Simulation summary

- ferroelectric Pca2_1 Hf0.5Zr0.5O2(111) film sandwiched between Ru(0001) electrodes under short-circuit conditions, 6 cation planes thick, ordered alloy, hcp Ru strained to fit the film, abrupt single-domain model, polarization counted from cubic fluorite, with Sr in place of all the outermost cations and 1 O removed for each outermost cation at its top interface, polarized toward the top interface: TASK on r2SCAN+rVV10 geometries (remark: not checked against measurements; rough, as the potential in the film isn't linear) out-of-plane electric field in the film (negative if it opposes the polarization) 7.2 MV/cm
- a shorted capacitor of polar (Pca21) Hf0.5Zr0.5O2 (001) between Ta-ended TaN(111) electrodes, 8 cation planes thick, ordered alloy, rock-salt TaN strained to fit the film, abrupt single-domain model, polarization counted from cubic fluorite, with 1/2 H added for each outermost cation at its top interface, polarized toward the top interface: RPBE on r2SCAN+rVV10 geometries (remark: not checked against measurements; an electrode reconstructed) out-of-plane electric field in the film (negative if it opposes the polarization) -0.1 MV/cm
- tetragonal P4mm KNbO3(001) ferroelectric capacitor with Ag(001) electrodes under short-circuit boundary conditions, 17 cation planes thick, ending in NbO2, fcc Ag strained to fit the film, started as one domain, polarity named as it started: PBEsol on r2SCAN+rVV10 geometries (remark: not checked against measurements; the film split into two opposed domains, so its polarization and field are only means; sensitive to the k-mesh; carriers spilled into the film in r2SCAN+rVV10, so barriers and fields reflect a pinned band edge, not the interface; rough, as the potential in the film isn't linear) out-of-plane electric field in the film (negative if it opposes the polarization) 0.1 MV/cm
- short-circuited metal-insulator-metal stack (metal: Mo(110), insulator: wurtzite Al0.67Sc0.33N(0001)), 8 cation planes thick, ordered alloy with zigzag chains of the rarer cation, bcc Mo strained to fit the film, abrupt single-domain model, with 1/3 N removed for each outermost cation at its top interface, polarized away from the top interface: TASK on r2SCAN+rVV10 geometries (remark: not checked against measurements) out-of-plane electric field in the film (negative if it opposes the polarization) 4.0 MV/cm
- ferroelectric Pca2_1 HfO2(001) film sandwiched between Pt(111) electrodes under short-circuit conditions, 8 cation planes thick, fcc Pt strained to fit the film, abrupt single-domain model, polarization counted from cubic fluorite: r2SCAN+rVV10 (remark: not checked against measurements; the electrode is strained by up to 6.2%; an electrode reconstructed) out-of-plane electric field in the film (negative if it opposes the polarization) 3.1 MV/cm